With r2SCAN+rVV10, we obtain for Zr5Se8 (Cm) a magnetic moment per atom of 0.00 μ_B/atom.
Calculations on Tm2TeO6 (P42/mnm) with r2SCAN meta-GGA (remark: 4f moments left out) yield a magnetic moment per atom of 0.00 μ_B/atom.
Calculations on MnCrSc (Amm2) with r2SCAN meta-GGA yield a magnetic moment per atom of 0.00 μ_B/atom.
With r2SCAN meta-GGA, we obtain for Ti3CuO (Cmcm) a magnetic moment per atom of 0.00 μ_B/atom.
Calculations on LaCO (C2/m) with r2SCAN meta-GGA yield a magnetic moment per atom of 0.00 μ_B/atom.
Calculations on Pt2Tm5Te2 (Cmce) with HSE06 hybrid DFT (remark: 4f moments left out) yield a magnetic moment per atom of 0.00 μ_B/atom.
Calculations on Ga3AlSb4 (P-43m) with r2SCAN+rVV10 yield a magnetic moment per atom of 0.00 μ_B/atom.
Calculations on Mo4GaTe4Se4 (F-43m) with r2SCAN meta-GGA (remark: the magnetic order is undecided) yield a magnetic moment per atom of 0.08 μ_B/atom.
Calculations on Y4Sb3 (R-3m) with DFT-LDA yield a magnetic moment per atom of 0.00 μ_B/atom.
Calculations on La2GeSi2 (Cmcm) with r2SCAN meta-GGA (remark: the magnetic order is undecided) yield a magnetic moment per atom of 0.08 μ_B/atom.
With r2SCAN meta-GGA, we obtain for Y2O2Te (I4/mmm) a magnetic moment per atom of 0.00 μ_B/atom.
With PBE0, we obtain for Y2BaO4 (Pnma) a magnetic moment per atom of 0.00 μ_B/atom.